First-principles data

crystal & space group & functional & result \\
\hline
Mg1 Rh3 Y2 & P-3m1, #164 & r²SCAN & mean Bader basin volume V_Bader of Y 13.9 Å^3; mean Bader basin volume V_Bader of Mg 5.9 Å^3; mean Bader basin volume V_Bader of Rh 25.3 Å^3 \\
MgV4Ru5 & P4/mmm & r²SCAN & mean Bader basin volume V_Bader of Mg 5.2 Å^3; mean Bader basin volume V_Bader of V 9.2 Å^3; mean Bader basin volume V_Bader of Ru 19.0 Å^3 \\
B1 Cu5 Pt2 & Pbam, #55 & r²SCAN & mean Bader basin volume V_Bader of Pt 16.8 Å^3; mean Bader basin volume V_Bader of Cu 11.1 Å^3; mean Bader basin volume V_Bader of B 6.7 Å^3 \\
Ba2 Ce1 S6 Th1 & P2_1/c, #14 & r²SCAN+rVV10 & mean Bader basin volume V_Bader of Ba 27.6 Å^3; mean Bader basin volume V_Bader of Ce 18.2 Å^3; mean Bader basin volume V_Bader of Th 20.6 Å^3; mean Bader basin volume V_Bader of S 32.5 Å^3 \\
Pd1 Pt1 Rh6 & C2/m, #12 & r²SCAN & mean Bader basin volume V_Bader of Rh 13.8 Å^3; mean Bader basin volume V_Bader of Pd 13.9 Å^3; mean Bader basin volume V_Bader of Pt 15.6 Å^3 \\
hollandite KCr4O8 & - & r²SCAN+U & mean Bader basin volume V_Bader of K 17.5 Å^3; mean Bader basin volume V_Bader of Cr 7.0 Å^3; mean Bader basin volume V_Bader of O 11.9 Å^3 \\
F1 Ir1 La1 P1 & P4/nmm, #129 & r²SCAN & mean Bader basin volume V_Bader of La 19.5 Å^3; mean Bader basin volume V_Bader of Ir 17.5 Å^3; mean Bader basin volume V_Bader of P 18.0 Å^3; mean Bader basin volume V_Bader of F 12.9 Å^3 \\
LaRu3Ga2 & P6/mmm & r²SCAN & mean Bader basin volume V_Bader of La 20.8 Å^3; mean Bader basin volume V_Bader of Ru 19.2 Å^3; mean Bader basin volume V_Bader of Ga 13.7 Å^3 \\